formula	case	functional	remark	smallest bonded W–O distance [Å]	distance from W to its farthest bonded O neighbor [Å]	smallest bond length d(W–W) [Å]	maximum W–W bond length [Å]	W(surface)-S(adsorbate) bond distance [Å]
W(110), with half a layer of O in threefold hollows (2×1)	surface W atom (bonded to 2 O and 10 W, and to S of the adsorbate; 1.1 Å below the adsorbate-free surface's top heavy atom) beside reacted EtSH (split into C2H5S (on W) and H (on W)), coverage 0.88 per nm²	r²SCAN+rVV10	other products may be lower	2.06	2.10	2.69	3.19	2.51